First-principles data

Ti₃NbC₄ (Cmmm); r²SCAN; interband ε2 (3 eV) 23; interband ε2 (5 eV) 11
Pd₅InSe₂ (I4/mmm); r2SCAN+rVV10; electrons per atom (filled shells, Pd 4d) 9.2; band centre from the Fermi level (filled shells, Pd 4d) -2.99 eV; electrons per atom (filled shells, In 5s) 1.2; band centre from the Fermi level (filled shells, In 5s) -5.79 eV; electrons per atom (filled shells, In 5p) 1.9; band centre from the Fermi level (filled shells, In 5p) -3.89 eV
La₆FeBi₂ (P6̄2m); r2SCAN+rVV10; electrons per atom (filled shells, Bi 6s) 1.6; band centre from the Fermi level (filled shells, Bi 6s) -11.03 eV; electrons per atom (filled shells, Bi 6p) 3.6; band centre from the Fermi level (filled shells, Bi 6p) -2.69 eV
Zn₃B₇O₁₃Cl (R3c); r²SCAN; mean Bader charge (Zn) 1.40 e; mean Bader charge (B) 2.44 e; mean Bader charge (O) -1.58 e; mean Bader charge (Cl) -0.66 e